Simulation summary

TaW4 in R-3m by HSE06 → mean atomic volume 16.2 Å3/atom
ordered GaP0.25As0.5Sb0.25 in I-4 by r²SCAN → mean atomic volume 23.5 Å3/atom
CoFe2Ni5 in P2/m by PET-OMat-S (machine-learned potential) → polycrystalline shear modulus in the Voigt-Reuss-Hill approximation 89.55 GPa, Hill-averaged Young's modulus 231.1 GPa, max. Γ phonon freq. (computed cell) 277.7 1/cm, formation energy referenced to the P2/m phases of Co3Ni5 and Fe3Ni5 -27.41 meV/atom, polycrystalline Poisson's ratio ν (Hill average) 0.290, aggregate compressional wave velocity VP 5.888 km/s
ordered Hg0.6Zn0.4Te in Imm2 by Stillinger-Weber (force field) (remark: without LO-TO splitting) → highest phonon wavenumber at q = 0 (without LO–TO splitting) 259 1/cm